Computed values

AgAuIn₂Te₄ (silver gold indium telluride) (Fmm2) by DFT-r2SCAN -> effective mass of electrons 0.25 m_e
BaSrH3I (C2/m) by DFT-PBEsol (remark: doubtful) -> effective mass of electrons 0.45 m_e
Ag2CdGeTe4 (I-4) by DFT-r2SCAN -> effective mass of electrons 0.05 m_e
HfSnPtSe₆ (hafnium tin platinum selenide) (R3) by DFT (LDA) -> effective mass of electrons 1.13 m_e
Ga₂Al₅As₂Sb₅ (R3m) by DFT (LDA) (remark: doubtful: the gap is so narrow that the bands may be inverted) -> effective mass of electrons 0.08 m_e
Na₂YScSe₃S (Pm) by DFT-HSE06 -> effective mass of electrons 0.58 m_e
ordered Ga₀.₂Al₀.₈N (Immm) by DFT-r2SCAN -> effective mass of electrons 0.55 m_e
Hf₂HgI₂Br₂ (C2/m) by HISS (remark: doubtful) -> effective mass of electrons 0.56 m_e
Cu2CdSiS2Te2 (C2) by DFT (LDA) -> effective mass of electrons 0.11 m_e
Al₈PAs₅Sb₂ (R3m) by DFT-r2SCAN -> effective mass of electrons 0.35 m_e
Be₃HgS₃Se (P3m1) by DFT-r2SCAN -> effective mass of electrons 0.35 m_e
Bi₄Se₃O₄ (Amm2) by DFT-r2SCAN -> effective mass of electrons 0.44 m_e